{"formula": "In-Ga-Zn oxide (amorphous, 3:1:1 metal atomic ratio)", "case": "In atom (bonded to 5 O at 2.05 to 2.28 Å), quenched sample no. 3, free of defects", "xc": "HSE06 on r2SCAN geometries", "remark": "such values missed their lab check, which had only other elements; a learned potential made the glass; the sign means little, as η is near 1", "¹¹⁵In C_Q [MHz]": -243}
{"formula": "amorphous-phase In2O3", "case": "O atom (bonded to 4 In; 3.74 Å from the defect) at interstitial H (charge +1; as a hydroxyl; nearest metals In at 2.6 Å, In at 2.6 Å, In at 2.8 Å, In at 2.8 Å and In at 3.5 Å)", "xc": "LAK on r2SCAN geometries", "remark": "such values missed their lab check; a learned potential made the glass", "oxygen-17 quadrupolar coupling C_Q [MHz]": -2.75}
{"formula": "gas-phase dissociative electron attachment e⁻ + SiH(NMe2)2 → Si(NMe2)2 + H⁻", "xc": "CCSD(T)//ωB97X-D3(BJ)", "remark": "not checked against measurements", "thermodynamic threshold energy at 0 K [eV]": 1.10}
{"formula": "wurtzite GaN(0001) thin film sandwiched between RhAl(110) electrodes under short-circuit conditions", "case": "8 cation monolayers, CsCl-structured RhAl epitaxially strained to the film, atomically sharp interfaces, single domain, layers counted from the interface P points away from", "xc": "r2SCAN+rVV10", "remark": "not checked against measurements; the electrode is strained by up to 7.4%", "local density of states at the Fermi energy in cation plane 1 [per eV per cation]": 0.013, "local density of states at the Fermi energy in cation plane 2 [per eV per cation]": 0.0015, "local density of states at the Fermi energy in cation plane 3 [per eV per cation]": 0.00023, "local density of states at the Fermi energy in cation plane 4 [per eV per cation]": 6.4e-05, "local density of states at the Fermi energy in cation plane 5 [per eV per cation]": 0.00013, "local density of states at the Fermi energy in cation plane 6 [per eV per cation]": 0.0011}
{"formula": "amorphous In-Zn oxide (In:Zn = 2:1)", "case": "O atom (bonded to 3 In; 3.87 Å from the defect) at an O vacancy (charge +2; the missing O was bonded to 1 In and 3 Zn; nearest metals Zn at 2.0 Å, Zn at 2.0 Å, Zn at 2.3 Å, In at 2.7 Å and In at 3.3 Å)", "xc": "LAK on r2SCAN geometries", "remark": "such values missed their lab check; a learned potential made the glass", "oxygen-17 quadrupolar coupling C_Q [MHz]": 3.37}
{"formula": "osbornite (TiN)", "case": "H_N defect", "xc": "GGA-PBEsol", "remark": "not checked against measurements", "principal value of the isotropic elastic dipole tensor, P (positive = expansive) [eV]": -0.7}
{"formula": "(Zn, Si)-codoped w-AlN with Zn on 8.33% and Si on 8.33% of cation sites", "case": "(0001) film, +3% epitaxial strain, one Al40Zn4Si4N48 SQS supercell", "xc": "GGA-PBEsol", "remark": "the same calculation in r2SCAN+rVV10 missed its lab check", "εxx^∞ (x ⊥ c)": 4.81, "electronic dielectric constant along [0001]": 5.01}
{"formula": "low-density a-InGaZnO4 model with ρ = 5.53 g·cm⁻³", "case": "In atom (bonded to 5 O; 3.94 Å from the defect) at an O vacancy holding one H (charge +1; as H on metal; the missing O was bonded to 1 Ga and 2 Zn; nearest metals Ga at 1.7 Å, Zn at 1.8 Å, Zn at 2.4 Å, Zn at 3.3 Å and Zn at 3.4 Å)", "xc": "HSE06 on r2SCAN geometries", "remark": "such values missed their lab check, which had only other elements; a learned potential made the glass", "¹¹⁵In C_Q [MHz]": 121}